Computed values

At the r²SCAN, on the structure from HSEsol level, CdZnP4 (space group P41) shows a high-frequency dielectric constant calculated with r2SCAN of 9.01.

According to r2SCAN, Sc$_{2}$InS$_{4}$ (space group Fd-3m, No. 227) has an ω$_{p}$,mid/ω$_{p}$,max (principal values) of 1, a fraction of incident solar radiation absorbed by a flat surface of 76 %, a visible light transmission (VLT) at 10 nm film thickness of 86 %, a −ε$_{1}$/ε$_{2}$ at 633 nm of 0.00, a reflectance R at λ = 633 nm of 14 % and a reflectance contrast between polarisations at 633 nm of 0 points.

At the r2SCAN level, ordered Ge$_{0.9}$Si$_{0.1}$ (space group R3m, No. 160) shows a formation energy per atom of 0.0 eV per atom.

According to HSE06, SrMg$_{2}$Al$_{2}$N$_{4}$ (space group P4/m, No. 83) has a volume per atom of 12 Å^3/atom.

At the r²SCAN, of the electrons alone, at long wavelengths level, BeAl$_{2}$HfN$_{4}$ (space group Pc, No. 7) shows a Δn of 0.066 and a refr. index of 2.251.

According to r2SCAN, LiCaPO$_{4}$ (space group P6$_{3}$, No. 173) (remark: without LO-TO splitting) has a top zone-centre optical mode of 1142 cm⁻¹.

At the r²SCAN+rVV10 level, Sc3HfN4 (space group Cmmm) shows a calculated band-gap energy of 0.0 eV.

According to G₀W₀@r²SCAN (with r²SCAN's spin-orbit coupling added), TiAuIn (space group F-43m) has a calculated lowest direct energy gap at the G0W0 level including spin–orbit interaction of 0.95 eV and a calculated energy difference between the lowest direct and fundamental quasiparticle gaps (G₀W₀ including spin–orbit coupling) of 0.57 eV.

At the HSE06 level, kesterite-type Cu$_{2}$ZnSiS$_{4}$ shows a calculated band-gap energy of 3.0 eV. In experiments on Cu2ZnSiS4 (wurtz-stannite, Pmn21), the band gap is 2.99 eV (indirect, E perpendicular to c, extrapolated to 0 K).

According to PBEsol, Pt$_{2}$Ga$_{3}$(20-21) (space group P6$_{3}$/mmc, No. 194) has a surface energy per unit area of 1.1 J m⁻².

At the r2SCAN level, ZnCN$_{2}$ (space group R-3m, No. 166) (temperature: 300) shows a c-axis lattice thermal conductivity at 300 K from the Boltzmann transport equation with r2SCAN of 7.45 W/m·K.

According to r2SCAN, Ba$_{8}$Al$_{16}$O$_{31}$ (space group P312, No. 149) has a magnetization M of 0.0 μB per atom.

According to r²SCAN+U, harmonic, Y$_{3}$Cu$_{8}$MgO$_{16}$ (space group P1, No. 1) (element: Mg) has a single-axis r.m.s. atomic displacement √⟨u²⟩ of Mg at T = 298 K (r2SCAN with Hubbard U) of 0.102 Å.

According to r2SCAN, the (221) surface of Dy2WO6 (space group C2/c) (remark: 4f levels left out) has an ionization potential (IP) of 6.6 eV.

According to r²SCAN+rVV10, Sr(IO$_{3}$)$_{2}$ (space group P2$_{1}$, No. 4) has a formation energy per atom of -1.2 eV per atom. As measured, Sr(IO3)2 (triclinic, P-1) has a formation enthalpy of -1060 kJ/mol.

At the Boltzmann equation in r²SCAN level, Al2(CN2)3 (space group R-3c) shows a relative coherence contribution to the lattice thermal conductivity at 300 K (r2SCAN) of 5.00 %, a max-to-min anisotropy ratio of the phonon thermal conductivity at 300 K from r²SCAN BTE calculations of 1.50, a worst-direction phonon thermal conductivity k$_{ph}$ at 300 K (Boltzmann transport, r2SCAN) of 12.59 W/m·K, a mode-averaged phonon linewidth normalized by frequency at 300 K with the r2SCAN meta-GGA of 1.1 % and a BTE-calculated mean phonon thermal conductivity κ$_{ph}$ at 300 K using the r²SCAN functional of 14.68 W/m·K.